Simulation summary

[PBE] HfSTe, Bi replacing Te in a sheet, 8.33% Bi (remark: doubtful): E_vac − EF = 4.75 eV
[LDA] NiAl2 in Immm, (001) surface plane, 16.0 Å film: E_vac − EF = 4.03 eV
[PBE] alpha-bismuth, (10-11) surface plane, 11.3 Å film: E_vac − EF = 4.28 eV; vs lab value: Bi (R-3m): work function 4.22 eV (photoelectric)
[PBE+D3(BJ)] LaSbTe in P4/nmm, (100) surface plane, 6.5 Å film: E_vac − EF = 4.19 eV
[PBE] inverse Heusler Mn2CoSi in F-43m, (110) surface plane, 4.0 Å film: E_vac − EF = 4.25 eV
[LDA] HfTiS2Se2, Br substituting for S in a sheet, under -1.6% of biaxial strain in its plane, 25% Br (remark: doubtful): E_vac − EF = 5.33 eV
[PBEsol] scandium monoselenide (ScSe), (110)-cut slab, about 12 Å thick, with P for the outermost Se: E_vac − EF = 3.61 eV
[PBE] Ag3Cd in P6_3/mmc, (0001) surface plane, 7.1 Å film: E_vac − EF = 4.34 eV
[optB88-vdW] LaYSi in I4/mmm, (100) surface plane, 6.7 Å film: E_vac − EF = 2.56 eV
[WC] HgZnF4, (100)-cut slab, about 10 Å thick ({110} on the underlying tetragonal axes), with Br for the outermost F: E_vac − EF = 5.46 eV
[WC] tungsten diarsenide (WAs2) in C2/m, (100) surface plane, 12.0 Å film: E_vac − EF = 4.71 eV
[PBEsol] InGa2PSb2 in Imm2, (010) surface, 6.4 Å film: E_vac − EF = 4.57 eV
[r2SCAN] CsCl-type LaHg in Pm-3m, (110) surface, 5.5 Å film: E_vac − EF = 3.03 eV
[PBE+D3(BJ)] SnGe in Pmma, (001) surface plane, 18.8 Å film, hydrogen-capped: E_vac − EF = 4.49 eV
[PBEsol] WMoS4, Cl substituting for S (next to 1 Mo and 2 W) in a sheet, 1 in 24 (remark: doubtful): E_vac − EF = 3.98 eV
[PBE+D3(BJ)] Ti3SnS8 in P-3m1, isolated sheet, 1 layer: E_vac − EF = 6.05 eV
[r2SCAN] PdInSn in P3m1, (11-20) surface plane, 5.1 Å film: E_vac − EF = 4.30 eV
[revPBE] hexagonal sodium antimonide, (10-10) surface plane, 9.2 Å film: E_vac − EF = 3.02 eV
[optB88-vdW] Hf2ZrSe4Te2 in C2/m, isolated sheet, 1 layer: E_vac − EF = 5.11 eV
[PBEsol] rock-salt zinc oxide, (110) surface plane, 9.1 Å film: E_vac − EF = 5.23 eV; vs lab value: ZnO (P63mc): work function 4.3 eV (approximate, electron transport layer)
[r2SCAN] NbRu2Al in Fm-3m, (110) surface, 8.7 Å film: E_vac − EF = 4.47 eV
[PBEsol] Sc2InN3 in P21/m, (100) surface, 16.6 Å film: E_vac − EF = 5.20 eV
[PBE] TeSe in P4/mmm, (001) surface plane, 9.4 Å film: E_vac − EF = 4.41 eV
[r2SCAN] Ni2GeSi in P21/m, (001) surface, 5.8 Å film: E_vac − EF = 4.48 eV
[PBEsol] Lu2Al2GeSi in Imm2, (100) surface plane, 7.9 Å film: E_vac − EF = 3.73 eV
[LDA] CoAuCuIn in F-43m, (110) surface plane, 6.4 Å film: E_vac − EF = 4.98 eV
[rSCAN] W2GeSi3 in Amm2, (010) surface plane, 6.9 Å film: E_vac − EF = 4.43 eV
[PBE] PbSi2Ge3 in I-4m2, (100) surface plane, 4.1 Å film: E_vac − EF = 4.19 eV
[RPBE] Ti2Mo3 in C2/m, (100) surface plane, 19.0 Å film: E_vac − EF = 2.68 eV
[r2SCAN] AlB2-type yttrium diboride, (11-20) surface plane, 8.2 Å film: E_vac − EF = 3.01 eV
[PW91] hexagonal close-packed aluminum, (10-10) surface plane, 12.3 Å film: E_vac − EF = 4.24 eV; vs lab value: Al (fcc, Fm-3m): work function 4.19 eV
[PBE] anti-CdI2-type dititanium oxide, (10-10) surface plane, 7.7 Å film: E_vac − EF = 3.60 eV